Simulation summary

Task: estimate the r2SCAN result for an ordered K2.5Li0.5Sb(10-10) slab in R-3m, rhombohedral (thickness t = 5.1 Å).
Answer: valence band maximum below the vacuum level 1.9 eV

Task: estimate the LDA result for an ordered CdSn0.5Si0.5P2(100) slab in I-4, tetragonal (thickness t = 14.4 Å).
Answer: valence band maximum below the vacuum level 5.1 eV

Task: estimate the optB88-vdW result for an AuGaS2(11-20) slab in R-3m, rhombohedral (thickness t = 7.2 Å).
Answer: valence band maximum below the vacuum level 6.3 eV

Q: What does TM give for a KBaHgSb(110) slab in F-43m, cubic (thickness t = 14.4 Å)?
A: The valence band maximum below the vacuum level is 3.1 eV.

Q: What does r2SCAN+D3(BJ) give for a sheet of ordered ReS0.5Te1.5 in P-1, triclinic (N = 2 layers)?
A: The valence band maximum below the vacuum level is 4.9 eV.

Task: estimate the r2SCAN result for Te-site Se in a sheet of Li2TeI6 (1 of 7 replaced).
Answer: valence band maximum below the vacuum level 6.6 eV

Q: What does PBEsol give for an ordered Cd0.2Zn0.8Te(100) slab in I-4, tetragonal (thickness t = 9.7 Å)?
A: The valence band maximum below the vacuum level is 5.3 eV.

Q: What does HISS give for a LaInOSe2(110) slab in Aem2, orthorhombic (thickness t = 5.3 Å)?
A: The valence band maximum below the vacuum level is 6.3 eV.

Q: What does WC give for a sheet of Zr3S5Te?
A: The valence band maximum below the vacuum level is 6.0 eV.

Q: What does HSEsol give for an Y4N2Te3(010) slab in C2/m, monoclinic (thickness t = 8.1 Å)?
A: The valence band maximum below the vacuum level is 4.7 eV.

Q: What does r2SCAN give for a KAuS3(001) slab in C2/c, monoclinic (thickness t = 10.3 Å)?
A: The valence band maximum below the vacuum level is 5.1 eV.

Q: What does r2SCAN give for the (10-10) surface of Ca2Pd in P-62m (6.8 Å film)?
A: The valence band maximum below the vacuum level is 2.7 eV.